| Compound | Space group | Case | Theory | Volume [Å³/atom] |
|---|---|---|---|---|
| monoclinic Pt1 S4 Ti1 | P2/m, #10 | - | PBE+rVV10L | 19.4 |
| monoclinic Ag3 Cu3 Sn2 | Pm, #6 | +3% biaxial strain in the (001) plane | DFT-PBEsol | 16.7 |
| HfGeSiO6 | P2 | - | SevenNet-l3i5 (machine-learned potential) | 18.3 |
| rhombohedral Co1 Fe1 Si4 | R-3m, #166 | +1.2% biaxial strain in the (0001) plane | MACE-MPA-0 (machine-learned potential) | 13.2 |